{"compound": "Ag6SnSb", "space_group": "Pmm2, orthorhombic", "system": "+3% biaxial strain in the (001) plane", "method": "PBE", "calculated E_gap [eV]": 0.00}
{"compound": "CdZnSn2O6", "space_group": "R3, rhombohedral", "method": "PBEsol", "calculated minimum vertical band gap [eV]": 1.279}
{"compound": "LiAgGa2Si2", "space_group": "P-3m1, trigonal", "method": "PBE", "average volume per atom [Å³ per atom]": 18.0}
{"compound": "In6Se5S", "system": "nanosheet", "method": "PBEsol", "remark": "doubtful", "valence band maximum below the vacuum level [eV]": 6.07}
{"compound": "AlSb", "space_group": "F-43m, cubic", "system": "+1.5% biaxial strain in the (001) plane", "method": "GW (G0W0@LDA)", "calculated E_gap [eV]": 1.34, "experiment": "unstrained AlSb (sphalerite, F-43m): band gap = 1.6 eV (298 K)"}
{"compound": "TiTa2V5C4", "space_group": "P3m1, trigonal", "system": "-4.5% biaxial strain in the (0001) plane", "method": "PBEsol", "lattice parameter a [Å]": 2.818, "lattice constant c [Å]": 19.00, "D_calc [g/cm³]": 9.054, "mean nearest-neighbor separation [Å]": 2.014, "distance from titanium to the closest atom in its first coordination shell [Å]": 2.069, "d_max from Ti to its first coordination shell [Å]": 2.069}
{"compound": "MgCdZn2O4", "space_group": "P3m1", "method": "SevenNet-0 (machine-learned potential)", "formation energy from the elements [eV per atom]": -1.63}
{"compound": "rock-salt ZnO", "method": "LDA", "calculated minimum vertical band gap [eV]": 2.083, "experiment": "ZnO (P63mc): band gap = 3.2 eV (bulk)"}
{"compound": "KLaTi2O6", "space_group": "P4/mmm, tetragonal", "system": "+3.6% shear strain between [100] and [001]", "method": "LDA", "ΔE vs. the undeformed cell [meV per atom]": 5.059, "shear stress [GPa]": 3.874}
{"compound": "FeF2", "space_group": "P42/mnm, tetragonal", "system": "+1% uniaxial strain along [110]", "method": "PBEsol", "remark": "not the ground state", "near-Fermi-level density of states (DOS, window half-width ≈ 0.2 eV) [states/eV per atom]": 0.503, "spin polarization P close to the Fermi level [%]": -100, "maximum spin magnetic moment on a single atom [μB]": 3.668, "ΔE vs. the undeformed cell [meV per atom]": 0.466, "uniaxial stress (tension positive) [GPa]": 1.823, "experiment": "unstrained FeF2 (P42/mnm): ordered moment = 4 μB (for Fe, 23 K)"}
{"compound": "cubic perovskite SnTiO3", "method": "PBEsol", "G_VRH [GPa]": 93.12, "Young's modulus (Voigt–Reuss–Hill average) [GPa]": 240.5, "elastic stiffness c11 [GPa]": 321.8, "elastic stiffness c12 [GPa]": 127.6, "elastic stiffness c44 [GPa]": 90.54}
{"compound": "SrSc2TiO6", "space_group": "R32, rhombohedral", "method": "BLYP", "average volume per atom [Å³ per atom]": 13.4}
{"compound": "ZrWAg2S4", "space_group": "P3m1", "system": "at 0.5 GPa", "method": "PBE+D3(BJ)", "average volume per atom [Å³ per atom]": 18.1}
{"compound": "Mg3HgSTe3", "space_group": "P3m1, trigonal", "method": "PBE", "calculated E_gap [eV]": 0.51}
{"compound": "TiCrCN", "space_group": "R3m, rhombohedral", "system": "on the lattice of TiMoCN", "method": "r2SCAN+rVV10", "magnetization M [μB per atom]": 0.66}
{"compound": "Hf2TiN3", "space_group": "P-3m1, trigonal", "system": "-1.5% biaxial strain in the (0001) plane", "method": "PBE", "near-Fermi-level density of states (DOS, window half-width ≈ 0.2 eV) [states/eV per atom]": 0.333}